First-principles data

Within r2SCAN, Li₃TbDy₂S₆ (No. 12) (remark: 4f levels left out) is found to have a calculated energy gap of 2.3 eV.
Within r²SCAN+rVV10, Sc2Cl3 (C2/m) is found to have a ⟨V_Bader⟩(Sc) of 15.3 Å^3 and a ⟨V_Bader⟩(Cl) of 29.3 Å^3.